monoclinic (P21/c) ZrO2 with Ni on 3.12% of the cation sites and compensating vacancies on 1.56% of the O sites (stress-free, one quasi-random Zr31NiO63 cell) was studied in r2SCAN+rVV10 (remark: not checked against measurements), where its energy above the polar orthorhombic phase (Pca2_1) equals -29.2 meV per formula unit.
monoclinic (P21/c) ZrO₂ with Al on 3.12% and Gd on 3.12% of cation sites and compensating vacancies on 1.56% of O sites (fully relaxed Zr₃₀AlGdO₆₃ supercell, one special quasi-random structure) was studied in DFT-LDA (remark: not checked against measurements), where its energy above the polar orthorhombic phase (Pca2_1) equals -38.1 meV per formula unit.
Within HSE06 on r2SCAN+rVV10 geometries, Ga-Ta co-doped Pbcn Hf₀.₅Zr₀.₅O₂ (6.25 cat.% Ga, 6.25 cat.% Ta) (fully relaxed Hf₁₄Zr₁₄Ga₂Ta₂O₆₄ supercell, one special quasi-random structure) (remark: not checked against measurements) is found to have an energy above the polar orthorhombic phase (Pca2_1) of -6.3 meV per formula unit.
Within HSE06 on r2SCAN+rVV10 geometries, antipolar orthorhombic (Pbca) HfO2 with Lu on 6.25% of the cation sites and compensating vacancies on 1.56% of the O sites (stress-free, one quasi-random Hf30Lu2O63 cell) (remark: not checked against measurements) is found to have an energy above the polar orthorhombic phase (Pca2_1) of -9.3 meV per formula unit.
Within r2SCAN+rVV10, Y,Ta co-doped antipolar orthorhombic Pbca HfO₂ with 3.12% Y and 3.12% Ta on the cation sites (fully relaxed Hf₃₀YTaO₆₄ supercell, one special quasi-random structure) (remark: not checked against measurements) is found to have an energy above the polar orthorhombic phase (Pca2_1) of -19.9 meV per formula unit.
tetragonal (P42/nmc) Hf0.5Zr0.5O2 with Ga on 3.12% of the cation sites and Ta on 3.12% of the cation sites (stress-free, one quasi-random Hf15Zr15GaTaO64 cell) was studied in r2SCAN+rVV10 (remark: this method missed its lab check), where its energy above the polar orthorhombic phase (Pca2_1) equals 35.4 meV per formula unit.
monoclinic (P21/c) ZrO2 with La on 6.25% of the cation sites, Al on 6.25% of the cation sites and compensating vacancies on 3.12% of the O sites (stress-free, one quasi-random Zr28La2Al2O62 cell) was studied in HSE06 on r2SCAN+rVV10 geometries (remark: not checked against measurements; the polar phase is strongly distorted), where its energy above the polar orthorhombic phase (Pca2_1) equals -32.2 meV per formula unit.
Within DFT (PBEsol), antipolar orthorhombic (Pbca) HfO2 with In on 3.12% of the cation sites and Ta on 3.12% of the cation sites (stress-free, one quasi-random Hf30InTaO64 cell) (remark: not checked against measurements) is found to have an energy above the polar orthorhombic phase (Pca2_1) of -16.9 meV per formula unit.